crystal	case	functional	remark	result
amorphous In-Zn oxide (In:Zn = 2:1)	O atom (neighbours In at 2.11 Å (which has 6 O), In at 2.11 Å (5 O), In at 2.20 Å (6 O)), defect-free, quenched sample 4, 1 eV broadening, energy scale calibrated to ZnO's measured peak	r2SCAN with a full core hole	not checked against measurements; a learned potential made the glass	peak cross-section of the O K-edge absorption (1st of 2 peaks) 1.31 Mb; peak cross-section of the O K-edge absorption (2nd of 2 peaks) 0.62 Mb
a-InGaZnO (In:Ga:Zn = 1:2:1)	O atom (neighbours Zn at 1.94 Å (which has 4 O), Ga at 1.98 Å (5 O), Zn at 2.08 Å (4 O), Ga at 2.15 Å (5 O); 2.52 Å from the defect) at an O vacancy (charge +2; the missing O was bonded to 1 In and 2 Zn; nearest metals Zn at 2.0 Å, In at 2.0 Å, Zn at 2.1 Å, Ga at 3.5 Å and In at 3.7 Å), smeared by 1 eV, energy axis anchored to the peak position measured for ZnO	LAK with a full core hole on r2SCAN geometries	not checked against measurements; a learned potential made the glass; includes a lasting rearrangement of the glass	peak cross-section of the O K-edge absorption (1st of 2 peaks) 1.35 Mb; peak cross-section of the O K-edge absorption (2nd of 2 peaks) 0.62 Mb
non-crystalline Ga2O3	O atom (neighbours Ga at 1.80 Å (which has 4 O), Ga at 1.84 Å (4 O), Ga at 2.10 Å (5 O); 2.5 Å from the defect) at an O vacancy (charge 0; the missing O was bonded to 4 Ga; nearest metals Ga at 1.2 Å, Ga at 1.7 Å, Ga at 2.2 Å, Ga at 2.5 Å and Ga at 3.5 Å), smeared by 1 eV, energy axis anchored to the peak position measured for ZnO	r2SCAN with a full core hole	not checked against measurements; a learned potential made the glass	peak cross-section of the O K-edge absorption (1st of 4 peaks) 1.36 Mb; peak cross-section of the O K-edge absorption (2nd of 4 peaks) 0.75 Mb; peak cross-section of the O K-edge absorption (3rd of 4 peaks) 0.51 Mb; peak cross-section of the O K-edge absorption (4th of 4 peaks) 0.43 Mb
a-InGaZnO (In:Ga:Zn = 1:1:2)	O atom (neighbours Ga at 1.95 Å (which has 4 O), Zn at 2.05 Å (4 O), Ga at 2.14 Å (3 O), Ga at 2.19 Å (5 O); 2.92 Å from the defect) at an O vacancy (charge 0; the missing O was bonded to 2 Ga and 1 Zn; nearest metals Ga at 1.5 Å, Ga at 1.8 Å, Ga at 3.2 Å, Zn at 3.3 Å and Zn at 3.4 Å), smeared by 1 eV, energy axis anchored to the peak position measured for ZnO	r2SCAN with a full core hole	not checked against measurements; a learned potential made the glass; includes a lasting rearrangement of the glass	peak cross-section of the O K-edge absorption (1st of 4 peaks) 1.59 Mb; peak cross-section of the O K-edge absorption (2nd of 4 peaks) 0.66 Mb; peak cross-section of the O K-edge absorption (3rd of 4 peaks) 0.46 Mb; peak cross-section of the O K-edge absorption (4th of 4 peaks) 0.40 Mb
amorphous indium gallium oxide with an atomic In:Ga ratio of 2:1	O atom (neighbours Ga at 1.89 Å (which has 4 O), Ga at 1.95 Å (5 O), In at 2.11 Å (6 O)), pristine, quenched model 8, 1 eV broadening, energies calibrated against the measured ZnO peak	LAK with a full core hole on r2SCAN geometries	not checked against measurements; a learned potential made the glass	peak cross-section of the O K-edge absorption (1st of 2 peaks) 1.21 Mb; peak cross-section of the O K-edge absorption (2nd of 2 peaks) 0.37 Mb
a-InGaZnO (In:Ga:Zn = 1:4:1)	O atom (neighbours Ga at 1.80 Å (which has 4 O), Ga at 1.85 Å (4 O), In at 2.31 Å (6 O)), pristine, quenched model 6, 1 eV broadening, energies calibrated against the measured ZnO peak	LAK with a full core hole on r2SCAN geometries	not checked against measurements; a learned potential made the glass	peak cross-section of the O K-edge absorption (1st of 3 peaks) 0.96 Mb; peak cross-section of the O K-edge absorption (2nd of 3 peaks) 0.79 Mb; peak cross-section of the O K-edge absorption (3rd of 3 peaks) 0.52 Mb
amorphous gallium zinc oxide with an atomic Ga:Zn ratio of 5:1	O atom (of a hydroxyl; neighbours Ga at 1.83 Å (which has 4 O), Ga at 2.06 Å (5 O); H at 0.973 Å; 0.97 Å from the defect) at interstitial H (charge +1; as a hydroxyl; nearest metals Ga at 2.4 Å, Zn at 2.6 Å, Ga at 2.6 Å, Zn at 3.1 Å and Ga at 3.1 Å), smeared by 1 eV, energy axis anchored to the peak position measured for ZnO	r2SCAN with half a core hole	not checked against measurements; a learned potential made the glass; includes a lasting rearrangement of the glass	peak cross-section of the O K-edge absorption (1st of 2 peaks) 1.41 Mb; peak cross-section of the O K-edge absorption (2nd of 2 peaks) 1.02 Mb
amorphous gallium zinc oxide with an atomic Ga:Zn ratio of 1:1	O atom (neighbours Ga at 1.81 Å (which has 4 O), Ga at 1.82 Å (4 O), Zn at 2.03 Å (5 O)), pristine, quenched model 5, 1 eV broadening, energies calibrated against the measured ZnO peak	r2SCAN with a full core hole	not checked against measurements; a learned potential made the glass	peak cross-section of the O K-edge absorption (the only peak) 1.10 Mb